Formula; Space group; Case; Functional; Remark; Effective mass of electrons [mₑ]
GaAl2BN4; I-42m; -; rVV10; -; 0.41
YScIn2N4; P4mm; -; DFT-LDA; -; 0.28
zinc-blende Si0.5Ge0.5; -; -1.5% biaxial strain in the (001) plane, other dimensions held; DFT (PBE); -; 0.27
KMgH3; Pm-3m; -1.5% uniaxial strain along [111]; mBJ; -; 0.45
MgRh2O4; Fd-3m; on the lattice of MgAl2O4; DFT (PBE); -; 0.57
B4P3N; P-43m; -; DFT-LDA; -; 0.43
K2Te; Fm-3m; -2% biaxial strain in the (001) plane; DFT-LDA; -; 0.28
Mg2ZnO3; I4/mmm; -; DFT (PBEsol); -; 0.29
Mg3STe2; I-4m2; -; DFT (PBEsol); -; 0.21
HfSiC2; R3m; -; DFT (PBEsol); doubtful; 0.46
GaBP2; P3m1; +2.4% biaxial strain in the (0001) plane; SCAN; -; 0.32
rosiaite-type PbSb2O6; -; -; AM05; -; 0.41
B2AsSb; R3m; +3% uniaxial strain along [0001]; DFT (PBE); -; 0.31
cubic BAs; -; at 12 GPa; r2SCAN meta-GGA; -; 0.28
ordered Ga0.5Al0.5P; P-4m2; +3.6% biaxial strain in the (110) plane; DFT (PBEsol); -; 0.33
Li2CaPbO4; I-42m; -; RPBE; -; 0.64